Calculated properties

β-Si3N4(0001) with 6.0 NH2 and 6.0 NH per nm², reaction Ga-N-H* + BCl3 → Ga-N-BCl2* + HCl (next cycle's ligand exchange; following N-H* + GaMe3 → N-GaMe2* + CH4 and then N-GaMe2* + NH3 → N-GaMe(NH2)* + CH4 and then N-GaMe(NH2)* + NH3 → N-Ga(NH2)2* + CH4; the grafted Ga is bonded to one N and one NH2 of the surface), 1.50 nm² cell; HSE06-D3(BJ)//r2SCAN+rVV10 with a ωB97M-V cluster correction (remark: r2SCAN+rVV10 missed its lab check on barriers); intrinsic activation energy (adsorbed state to transition state): 0.93 eV; E_TS relative to the separated reactants: -1.35 eV; activation barrier for the reverse reaction, starting from the adsorbed products: 0.06 eV; effective barrier with desorption included (largest climb from any state to a later one along the reaction path): 1.49 eV
α-cristobalite SiO₂(101) with 4.9 single Si-OH groups per nm², reaction O-SiMe3* + AlCl3 → O-AlCl2* + SiMe3Cl (inhibitor's displacement; following O-H* + SiMe3(NMe2) → O-SiMe3* + HNMe2; the grafted Si is bonded to one O of the surface), 1.63 nm² cell; ωB97M-V//r2SCAN+rVV10 with a CCSD(T) cluster correction (remark: not checked against measurements; a higher saddle may lie on the way; other bonds change too); activation energy (largest minimum-to-saddle rise): 1.43 eV; E_rev‡, largest minimum-to-saddle rise: 1.20 eV
Ge(100)-(2×1), with one H on each dimer atom, etch step (*Ge)2(*GeH)Ge(OH) + HF(g) → (*Ge)(*GeH)GeF(OH) + *GeH (HF breaking the Ge-Ge back bond), 1.28 nm² cell; r2SCAN+rVV10 (remark: this method missed its lab check on barriers); barrier height ΔE‡ above the adsorbed pre-reaction complex: 1.82 eV; barrier height relative to the separated reactants: 1.14 eV; backward barrier: 1.12 eV
hydroxylated α-Al2O3(0001), with 15.3 bridging OH per nm², reaction O-H* + SiH3Me → O-SiH2Me* + H2 (first ligand exchange), 1.37 nm² cell; HSE06-D3(BJ)//r2SCAN+rVV10 (remark: r2SCAN+rVV10 missed its lab check on barriers; a higher saddle may lie on the way); intrinsic activation energy (adsorbed state to transition state): 1.29 eV; E_TS relative to the separated reactants: 0.84 eV; activation barrier for the reverse reaction, starting from the adsorbed products: 1.77 eV; effective barrier with desorption included (largest climb from any state to a later one along the reaction path): 1.29 eV
H-terminated InN(000-1) apart from the reaction site, reaction CH3* + H* → CH4(g) (recombinative desorption) at two neighbouring top atoms (N-CH3 and N-H), H on three top atoms in four, 1.30 nm² cell; rev-vdW-DF2//r2SCAN+rVV10 (remark: r2SCAN+rVV10 missed its lab check on barriers; a higher saddle may lie on the way; a spin crossing wasn't calculated; its electronic state is in doubt; the saddle covers only part of the step); barrier height: 3.84 eV; E_a,rev (from adsorbed products): 0.31 eV
hydroxylated monoclinic HfO2(-111), with 2.3 terminal OH and 2.3 bridging OH per nm², reaction O-TiCl3* + H2O → O-TiCl2(OH)* + HCl (co-reactant's ligand exchange; following O-H* + TiCl4 → O-TiCl3* + HCl; the grafted Ti is bonded to two O of the surface), 1.31 nm² cell; r2SCAN+rVV10 (remark: this method missed its lab check on barriers; a higher saddle may lie on the way; the barrier may be largely the molecule's release from another site; the products lie above the transition state; the saddle covers only part of the step); intrinsic activation energy (adsorbed state to transition state): 1.39 eV; E_TS relative to the separated reactants: -0.13 eV
Si0.5Ge0.5(100)-(2×1), with one H on each dimer atom, etch step (*Ge)2(*SiH)Ge• + CH3Cl(g) → (*Ge)2(*SiH)GeCl + CH3(g) (the dangling bond taking Cl from CH3Cl), 1.22 nm² cell; HSE06-D3(BJ)//r2SCAN+rVV10 with a ωB97M-V cluster correction (remark: r2SCAN+rVV10 missed its lab check on barriers; one random arrangement of the alloy; semilocal DFT tends to lower or remove radicals' barriers); barrier height ΔE‡ above the adsorbed pre-reaction complex: 0.86 eV; barrier height relative to the separated reactants: 0.58 eV; E_a,rev (from adsorbed products): 0.65 eV; effective barrier (largest energy rise from an earlier to a later state along the pathway, including desorption): 0.86 eV
bare wz-ZnO(10-10), ligand transfer O* + TaF5 → O-TaF4* + F*, which hands F to a top Zn atom (originally bonded to 3 O), 1.34 nm² cell; HSE06-D3(BJ)//r2SCAN+rVV10 (remark: not checked against measurements; a higher saddle may lie on the way; the saddle may be that of another motion); barrier height measured from the adsorbed state: 0.95 eV; TS energy relative to separated reactants: -2.07 eV; barrier height for the reverse reaction: 0.02 eV